Simulation summary

Calculations on N3Nb2Zr in P4/mmm with DFT (PBEsol) yield a density of states within about 0.4 eV of the Fermi level of 0.444 states/eV per atom.
With DFT (PBEsol), we obtain for BiGeInTe4 in P2 a density of states within about 0.4 eV of the Fermi level of 0.232 states/eV per atom.
Calculations on In2NiPd in C2/m with DFT (r2SCAN) yield a density of states within about 0.4 eV of the Fermi level of 0.425 states/eV per atom.
Calculations on AgGaS2 in Pmn21 with r2SCAN+rVV10 yield a density of states within about 0.4 eV of the Fermi level of 0.034 states/eV per atom.
With DFT (PBEsol), we obtain for CuPb3Zr5 in P63/mcm a density of states within about 0.4 eV of the Fermi level of 0.766 states/eV per atom.
With PBE+D3(BJ), we obtain for MoNbSe8W2 in Pmm2 (remark: doubtful: the average over energy may be far from the value at the Fermi level itself, and can even change the other way) a density of states within about 0.4 eV of the Fermi level of 0.264 states/eV per atom.
With DFT (r2SCAN), we obtain for La2NiIn5Ga5 in I-4m2 a density of states within about 0.4 eV of the Fermi level of 0.328 states/eV per atom.
With rSCAN, we obtain for C3HfN3Ti5 in Cm (+3.6% equibiaxial strain in (100)) a density of states within about 0.4 eV of the Fermi level of 0.314 states/eV per atom.
With DFT-LDA, we obtain for NaInSTe in Pmm2 (remark: doubtful) a density of states within about 0.4 eV of the Fermi level of 0.389 states/eV per atom.
With DFT-LDA, we obtain for AlAsMg10 in Amm2 a density of states within about 0.4 eV of the Fermi level of 0.393 states/eV per atom.
With DFT (PBEsol), we obtain for Si10VW4 in I4/mmm a density of states within about 0.4 eV of the Fermi level of 0.210 states/eV per atom.
With LAK, we obtain for RbC8 in Fddd (remark: doubtful) a density of states within about 0.4 eV of the Fermi level of 0.173 states/eV per atom.
With r2SCAN+rVV10, we obtain for CHf6N5 in P-3m1 (uniaxially strained by +1% along [1-100], zero transverse strain) a density of states within about 0.4 eV of the Fermi level of 0.265 states/eV per atom.
Calculations on Au4Cu2Pd3Sb3 in P3m1 with DFT-LDA yield a density of states within about 0.4 eV of the Fermi level of 0.500 states/eV per atom.
With DFT (r2SCAN), we obtain for Ta2Mo2GeSi7 in Imm2 a density of states within about 0.4 eV of the Fermi level of 0.269 states/eV per atom.
Calculations on Mo2ReS8Zr in P3m1 (-1.2% equibiaxial strain in (0001)) with optB88-vdW (remark: doubtful) yield a density of states within about 0.4 eV of the Fermi level of 0.300 states/eV per atom.